{"formula": "a-Ge₂₉Se₃₆S₃₅", "xc": "r²SCAN with HSE06's shift", "remark": "a learned potential made the glass", "refractive index (1550 nm)": 2.187}
{"formula": "a-Ge₂₇Te₂₀Se₄₁S₁₂", "xc": "r²SCAN with HSE06's shift", "remark": "a learned potential made the glass", "refractive index (1550 nm)": 2.693}
{"formula": "a-Ag₇Ge₇Sb₂₅Se₆₁", "xc": "r²SCAN with HSE06's shift", "remark": "a learned potential made the glass", "refractive index (1550 nm)": 3.156}
{"formula": "a-As₁₈Te₃₃Se₄₉", "xc": "r²SCAN with HSE06's shift", "remark": "a learned potential made the glass", "refractive index (1550 nm)": 3.490}
{"formula": "a-Ge₂₀P₁₀Te₃₀Se₄₀ (at.%)", "xc": "r²SCAN with HSE06's shift", "remark": "a learned potential made the glass", "refractive index (1550 nm)": 3.108}
{"formula": "a-As₁₉Sb₄₂Se₃₉", "xc": "r²SCAN with HSE06's shift", "remark": "a learned potential made the glass", "refractive index (1550 nm)": 3.962}
{"formula": "a-Si₃₇Se₆₃", "xc": "r²SCAN with HSE06's shift", "remark": "a learned potential made the glass", "refractive index (1550 nm)": 2.210}
{"formula": "a-Ge₄₇Sb₆Te₂₀Se₂₇", "xc": "r²SCAN with HSE06's shift", "remark": "a learned potential made the glass", "refractive index (1550 nm)": 4.330}